DFT results

According to rVV10, a 2D sheet of palladium tin selenide PdSnSe4 (P2/m, no. 10) (1 layer) has a cleaving energy of 0.5 J m-2.